First-principles data

Task: estimate the PBEsol result for SnTiO2Se in #25 (at 5 GPa).
Answer: lattice constant a 3.855 Å, lattice constant b 4.937 Å, lattice constant c 4.033 Å, density 6.004 g/cm³, mean distance to the nearest neighbour 2.157 Å and shortest distance from Se to its first shell of neighbours 2.530 Å

Q: What does LDA give for h-BN in #194 (-0.8% uniaxial strain along [1-100]) (remark: doubtful)?
A: The hole mass (harmonic mean over directions) is 1.059 m_e.